- α-cristobalite SiO2(101) with a single-silanol surface concentration of 4.9 × 10¹⁴ cm⁻², reaction O-TaCl4* + H2 → O-TaHCl3* + HCl (co-reactant's ligand exchange; following O-H* + TaCl5 → O-TaCl4* + HCl; the grafted Ta is bonded to one O and one OH of the surface), cell area 1.63 nm²: HSE06-D3(BJ)//r²SCAN+rVV10 lowest unoccupied level of the slab (after the step, with any gaseous product gone, relative to vacuum) -3.59 eV
- Ge(111), with one H on each top Ge atom, etch step (*Ge)GeCl3 + HF(g) → *GeH + GeCl3F(g) (HF breaking the last Ge-Ge back bond), 1.25 nm² cell: HSE06-D3(BJ)//r²SCAN+rVV10 (remark: its k-points omit Γ, so the gap may be too wide) lowest unoccupied level of the slab (after the step, with any gaseous product gone, relative to vacuum) -3.05 eV